Crystal  Symmetry  Functional  Remark  Si3Ge5–Sn3Ge5 mixing energy (P-43m endmembers as reference) [meV/atom]
Sn2SiGe5  P-42m  LAK  doubtful: it includes the strain energy of another functional's geometry  35.83
SnSi2Ge5  P-42m  LAK  doubtful: it includes the strain energy of another functional's geometry  39.94